First-principles data

Within ωB97X-D3(BJ), the gas-phase ligand exchange SiHCl3 + Al(CH3)3 → SiHCl2CH3 + Al(CH3)2Cl is found to have a Si-Cl distance (reacting bond in the first reactant) of 2.03 Å, a Si-Cl Mayer bond order (reacting bond in the first reactant) of 1.22, a Hirshfeld charge on the Si in the first reactant of 0.35 e, a Al-C distance (reacting bond in the second reactant) of 1.96 Å, a Al-C Mayer bond order (reacting bond in the second reactant) of 1.05 and a Hirshfeld charge on the Al in the second reactant of 0.59 e. the gas-phase dissociative ionization e⁻ + BH(NEt2) → BH⁺ + NEt2 + 2 e⁻ was studied in r²SCAN-D4//ωB97X-D3(BJ) (remark: not checked against measurements), where its thermochemical threshold energy at 0 K equals 14.24 eV. an extra Mo atom in amorphous HfSiO4 (charge 0, mean over cells) was studied in r²SCAN (remark: a learned potential made the glass; an electronic state is unsure; charge or spin leaves the guest in some cells), where its Bader charge of Mo (at the transition state of migration) equals 0.70 e, its net spin moment (at the transition state of migration) equals 2.7 μB, its distance from Mo to its nearest atom (at the transition state of migration) equals 2.16 Å and its strain energy of the glass (at the transition state of migration) equals 1.44 eV. the gas-phase DI process e⁻ + RuF2(CO)2 → 2e⁻ + RuF2(CO)⁺ + CO was studied in PBE0-D3(BJ)//ωB97X-D3(BJ) (remark: not checked against measurements; a ground state's spin is unsure), where its thermochemical threshold energy at 0 K equals 10.74 eV. Within ωB97M-V//r²SCAN+rVV10, the reaction Ga* + THF(g) → Ga(THF)* at a top Ga atom (originally bonded to 3 F and 2 O) on fluorinated β-Ga2O3 (010) surface with an F coverage of 11.6 nm⁻² (1.37 nm² slab cell) (remark: not checked against measurements; the surface is metastable, as it has a lower form) is found to have a reaction energy of the ligand's uptake of -1.86 eV. Within HSE06 (partly with r²SCAN force constants) + T-matrix and Boltzmann transport, Y on Zn's site in wurtzite ZnO in P63mc (charge +1, no free-carrier scattering, 1e20 defects/cm³, averaged over directions) (remark: the same calculation in r2SCAN missed its lab check on dopants that give free carriers; the defect's scattering is probably a little low) is found to have a lattice thermal conductivity at 300 K (with only the defect's force-constant change) of 38.0 W/(m K). *CH3CHO → *CH3CO + *H over Ir(211) was studied in r²SCAN+rVV10//rev-vdW-DF2 (remark: the same calculation in rev-vdW-DF2 missed its lab check), where its activation barrier from the adsorbed reactant equals 0.00 eV and its energy of the transition state relative to the gas-phase reactant equals -1.92 eV. Within HSE06, YWC2 in Pnma, orthorhombic (structure optimized with r2SCAN, axes chosen so that c > a > b) is found to have a ballistic conductance per area (across the (111) plane) of 0.358 ×10¹⁵ S/m². Within r²SCAN+rVV10, the etch step (*CH2)(*O)2SiF + HF(g) + H2O(g) → (*CH2)(*O)SiF2 + *OH + H2O(g) (HF breaking the Si-O back bond, with H2O as the proton's relay; CH2 in place of one of the site's O neighbours) on hydroxylated α-cristobalite SiO2(101) (4.9 OH/nm², single silanols) (A_cell = 1.63 nm²) (remark: not checked against measurements) is found to have a co-adsorption energy of both molecules before reaction (negative if bound) of -1.31 eV, a reaction energy (from the separated reactants to the separated products) of 0.13 eV, a reaction energy (from the separated reactants to the separated products, at the best site found) of -0.43 eV and a reaction energy (from the separated reactants to the adsorbed products, before desorption) of -0.43 eV. tetragonal (P42/nmc) ZrO2 with Ba on 3.12% of the cation sites and compensating vacancies on 1.56% of the O sites (clamped to the polar phase's (111) plane at 0% biaxial strain, in its own lowest orientation, one quasi-random Zr31BaO63 cell) was studied in r²SCAN+rVV10, where its density equals 6.046 g/cm³ and its effective polar phonon frequency equals 194 cm-1. a single Co adatom on monolayer h-BN was studied in transition-state theory on HSE06//r²SCAN+rVV10 with r²SCAN+rVV10's prefactor (remark: the same calculation in r2SCAN+rVV10 missed its lab check on barriers; only a scale, as the barrier is under 3 kT), where its rate per path of hopping in the easiest direction (25 °C) equals 1.7e+12 s⁻¹, its rate per path of hopping in the easiest direction (100 °C) equals 2e+12 s⁻¹, its rate per path of hopping in the easiest direction (250 °C) equals 2.4e+12 s⁻¹ and its rate per path of hopping in the easiest direction (400 °C) equals 2.7e+12 s⁻¹. gaseous Ta(NEt)F3 (name: (ethylimido)trifluorotantalum) was studied in ωB97M-V//ωB97X-D3(BJ) (remark: not checked against measurements), where its vertical ionization energy equals 9.90 eV, its adiabatic ionization energy equals 9.27 eV, its adiabatic electron affinity equals 0.64 eV and its anion vertical detachment energy equals 2.04 eV. cyclo[CH(SiCl3)CHCHCHCH]* → cyclo[CH(SiCl2)CHCHCHCH]* + Cl* on Si-terminated PtSi(011) (b < a < c) was studied in r²SCAN+rVV10//rev-vdW-DF2 (remark: the same calculation in rev-vdW-DF2 missed its lab check), where its activation barrier from the adsorbed reactant equals 1.12 eV and its energy of the transition state relative to the gas-phase reactant equals -1.40 eV. Within PBEsol, a single silicon atom adsorbed on the Os/Si-terminated (110) face of OsSi in the CsCl structure (surface reconstruction not considered) (remark: not checked against measurements; this ideal face wouldn't be stable in equilibrium) is found to have an effective formation energy (against the bulk, stoichiometric crystal at 300 °C) of 0.30 eV. Within ωB97M-V//ωB97X-D3(BJ), the gas-phase DI process e⁻ + Fe(CO)3(N2) → 2e⁻ + Fe(CO)2(N2)⁺ + CO (remark: not checked against measurements; far from the other functionals) is found to have a thermochemical threshold energy at 0 K of 7.56 eV. An O atom (neighbours Zn at 1.88 Å (which has 4 O), Zn at 1.93 Å (4 O), In at 2.01 Å (5 O); 2.99 Å from the defect) at an O vacancy holding one H (charge +1; as H on metal; the missing O was bonded to 2 In and 2 Zn; nearest metals In at 2.2 Å, Zn at 2.3 Å, Zn at 3.2 Å, In at 3.3 Å and Ga at 3.5 Å) in InGaZnO4 (amorphous, low density, 5.24 g/cm³) was studied in r²SCAN (remark: not checked against measurements; a learned potential made the glass; includes a lasting rearrangement of the glass; without the cell's charged background, about 0.2 eV higher per unit of positive charge; with the core hole its sign may differ), where its initial-state O 1s binding-energy shift (relative to its element's mean in the defect-free film) equals -0.55 eV and its initial-state O 1s binding-energy shift (relative to the same atom without the defect) equals -0.88 eV. monoclinic (P21/c) ZrO2 with Al on 12.5% and Si on 6.25% of cation sites and compensating vacancies on 3.12% of O sites (fully relaxed, single Zr26Al4Si2O62 SQS) was studied in PBEsol (remark: linear only in small fields), where its mean static permittivity (at fixed strain) equals 20.9, its lowest principal static permittivity (at fixed strain) equals 18.2, its middle principal static permittivity (at fixed strain) equals 20.8 and its highest principal static permittivity (at fixed strain) equals 23.8. The reaction N-H* + MoO2Cl2 → N-MoO2Cl* + HCl (first ligand exchange) on TiN(111), with a full layer of NH in the places of the next N (0.93 nm² cell) was studied in transition-state theory on rev-vdW-DF2//r²SCAN+rVV10 (remark: r2SCAN+rVV10 missed its lab check on barriers; a lower path may exist; other bonds change too; the path was followed in a higher electronic state), where its log10 of the rate constant of crossing the barrier in s⁻¹ (from the adsorbed state, 400 °C) equals 3.8. Within a collision-limit estimate on ωB97M(2)//PBE0-D3(BJ), the gas-phase reaction LaCp2(SiMe3) → LaCp2 + SiMe3 (remark: not checked against measurements) is found to have a log10 of an upper bound on the high-pressure rate constant in s⁻¹ (200 °C) of -6.6, a log10 of an upper bound on the high-pressure rate constant in s⁻¹ (300 °C) of -2.2 and a log10 of an upper bound on the high-pressure rate constant in s⁻¹ (400 °C) of 0.9. Within PBEsol, the band of the symmetric C-H stretch of CH3 bonded to N (2 modes per cell) at the reacting site after the step O-H* + SiMe2(NMe2)2 → O-SiMe2(NMe2)* + HNMe2 on hydroxylated m-HfO2(-111) with 2.3 terminal and 2.3 bridging OH groups per nm² (1.3 nm² per periodic cell) (remark: not checked against measurements; the product may have lower forms; rough, from few k-points) is found to have an infrared intensity (per cell, summed over both in-plane directions) of 18 km/mol. Within r²SCAN, an O atom (bonded to 1 Ga and 2 Zn; 3.43 Å from the defect) at an O vacancy (charge 0; the missing O was bonded to 1 Ga and 3 Zn; nearest metals Zn at 1.5 Å, Zn at 1.6 Å, Zn at 1.6 Å, Ga at 2.7 Å and In at 3.5 Å) in amorphous In-Ga-Zn oxide (In:Ga:Zn = 1:2:1) (remark: not checked against measurements; a learned potential made the glass; with the core hole its sign may differ) is found to have an initial-state O 1s binding-energy shift (relative to its element's mean in the defect-free film) of -0.67 eV and an initial-state O 1s binding-energy shift (relative to the same atom without the defect) of -0.04 eV. Within r²SCAN + Landauer transport, fcc copper(111) electrodes sandwiching roughly 10 Å of melt-quenched W2B (mean of 3 small samples, listed from the bottom up, close-packed rows parallel, the two leads aligned) (remark: this method missed its lab check on sharp joins of pure metals; a learned potential made the glass; the film has reacted with the leads) is found to have a specific resistance of 2.29 fΩ m². A freestanding (100) thin film (t = 0.92 nm) of ZrN in Fm-3m, cubic (4 monolayers, 300 K, transport along [001]) was studied in PBEsol + non-self-consistent spin-orbit coupling on rescaled r²SCAN geometries (remark: not checked against measurements), where its ballistic conductance per width equals 11.2 G₀/nm, its ballistic conductance per cross-sectional area equals 0.950 ×10¹⁵ S/m², its ratio to the bulk's ballistic conductance per area equals 0.903 and its ratio to the bulk's conductivity (at the same constant relaxation time) equals 0.774. the NbSi2(11-20) surface in P6422, hexagonal (outer planes as cut: Si2/Nb2Si2/NbSi2/Si2 at depths of 0.0/0.1/1.3/2.4 Å) was studied in rev-vdW-DF2 (remark: not checked against measurements), where its surface energy equals 2.21 J/m2.